Task: estimate the r²SCAN result for Cu2ZnSnO4 [P-3m1] (at 8 GPa).
Answer: near-Fermi-level density of states (DOS, window half-width ≈ 0.2 eV) 0.324 states/eV per atom, spin polarisation near the Fermi level -66.47 % and largest on-site spin moment 0.180 μ_B

Task: estimate the PBE result for Ta2CS [R-3m] (-3.6% biaxial strain in the (10-10) plane, other dimensions held).
Answer: near-Fermi-level density of states (DOS, window half-width ≈ 0.2 eV) 0.309 states/eV per atom and average Fermi velocity 6.200 10⁵ m/s

Q: What does RPBE give for Sr2Ti2Sb2OF2 [I4/mmm] (+1.5% biaxial strain in the (001) plane, other dimensions held)?
A: The near-Fermi-level density of states (DOS, window half-width ≈ 0.2 eV) is 0.431 states/eV per atom, the energy relative to the unstrained structure is 5.104 meV atom⁻¹ and the average in-plane normal stress (+ tensile, − compressive) is 2.490 GPa.

Task: estimate the r2SCAN+rVV10 result for rock-salt silicon carbide [Fm-3m, cubic].
Answer: near-Fermi-level density of states (DOS, window half-width ≈ 0.2 eV) 0.116 states/eV per atom

Task: estimate the LAK result for GePt6Si [P4/mmm, tetragonal] (at 1.5 GPa).
Answer: near-Fermi-level density of states (DOS, window half-width ≈ 0.2 eV) 0.337 states/eV per atom

Task: estimate the PBE+D3(BJ) result for MoS4Ta [P-6m2, hexagonal] (+3% biaxial strain in the (0001) plane).
Answer: near-Fermi-level density of states (DOS, window half-width ≈ 0.2 eV) 0.410 states/eV per atom, energy relative to the unstrained structure 25.32 meV atom⁻¹ and average in-plane normal stress (+ tensile, − compressive) 7.303 GPa

Q: What does r2SCAN+rVV10 give for CuInNi [I4mm, tetragonal] (at 3 GPa)?
A: The near-Fermi-level density of states (DOS, window half-width ≈ 0.2 eV) is 0.456 states/eV per atom and the average Fermi velocity is 7.250 10⁵ m/s.

Q: What does PBEsol give for O6RbRu2Sc [I-42m, tetragonal]?
A: The near-Fermi-level density of states (DOS, window half-width ≈ 0.2 eV) is 0.597 states/eV per atom.

Task: estimate the PBEsol result for NbSi2W [R-3m, rhombohedral].
Answer: near-Fermi-level density of states (DOS, window half-width ≈ 0.2 eV) 0.741 states/eV per atom and average Fermi velocity 4.795 10⁵ m/s

Q: What does PBEsol give for C2Ta [P6/mmm, hexagonal]?
A: The near-Fermi-level density of states (DOS, window half-width ≈ 0.2 eV) is 0.456 states/eV per atom and the average Fermi velocity is 7.690 10⁵ m/s.

Task: estimate the MS2 result for AlTiO3 [P3m1] (remark: doubtful).
Answer: near-Fermi-level density of states (DOS, window half-width ≈ 0.2 eV) 0.221 states/eV per atom and spin polarisation near the Fermi level 96.78 %

Task: estimate the PBE+D3(BJ) result for Nb2S3Te [P3m1, trigonal].
Answer: near-Fermi-level density of states (DOS, window half-width ≈ 0.2 eV) 0.963 states/eV per atom